Computed values

We ran r2SCAN meta-GGA on NaCaAg4 in F-43m and found that its ΔH_f is -0.2 eV/atom. We ran r2SCAN+D4 on GeSeS in Pmmn and found that its ΔH_f is -0.3 eV/atom. When spinel cadmium thioaluminate is calculated with r2SCAN meta-GGA, the ΔH_f is -1.1 eV/atom. When brannerite-type zinc metavanadate is calculated with r2SCANh, the ΔH_f is -2.3 eV/atom. We ran r2SCAN meta-GGA on Mg8ScN2 in P-3m1 and found that its ΔH_f is -0.6 eV/atom. We ran r2SCANh on Rb2CdSiTe2Se2 in Fmm2 and found that its ΔH_f is -0.9 eV/atom. We ran r2SCAN+rVV10 on zirconium triselenide in P2_1/m and found that its ΔH_f is -1.2 eV/atom. When γ-lithium nitride is calculated with r2SCAN meta-GGA, the ΔH_f is -0.3 eV/atom. In experiments on Li3N (P6/mmm), the formation enthalpy is -165 kJ/mol, or -0.428 eV/atom (298 K). We ran r2SCAN+rVV10 on SnZn2P2Te in I-4m2 and found that its ΔH_f is -0.3 eV/atom. When AlPt4Li3 in Im-3m is calculated with r2SCAN meta-GGA, the ΔH_f is -0.8 eV/atom. We ran r2SCANh on AgHg4Br5 in Imm2 and found that its ΔH_f is -0.5 eV/atom. We ran r2SCAN meta-GGA on Al5C3N in P6_3/mmc and found that its ΔH_f is -0.5 eV/atom. We ran optB86b-vdW on BiZn(OH)Te2·5H2O in Cm and found that its ΔH_f is -0.9 eV/atom. When LiNbO3 in Pca21 is calculated with r2SCAN meta-GGA, the ΔH_f is -2.8 eV/atom. Measurements on LiNbO3 (R3c) find a formation enthalpy of -1338 kJ/mol. We ran r2SCAN meta-GGA on V4Ca4Na4KO16F in I-4 and found that its ΔH_f is -2.9 eV/atom. We ran r2SCAN meta-GGA on Cr2BeS4 in Fd-3m and found that its ΔH_f is -1.1 eV/atom.